Simulation summary

Crystal; Case; Functional; Remark; Co 2p3/2 BE shift from the substrate signal [eV]; Initial-state term of ΔE_B(Co 2p3/2) relative to the substrate line [eV]; Screening component of the substrate-referenced cobalt 2p3/2 binding-energy shift [eV]
pristine Co(0001); "surface Co atom (bonded to H and 9 Co, and to Si of the adsorbate; 0.1 Å above the adsorbate-free surface's top heavy atom; one of 2 alike) beside the adsorbed product of the step SiH3(NiPr2) → SiH3* + NiPr2*, surface coverage 1.19 nm⁻²"; r²SCAN ΔSCF on r²SCAN+rVV10 geometries; "its lab check passed, but had no case like this; the product may have lower forms; about the mean of a spin-split line"; -0.02; -0.17; 0.15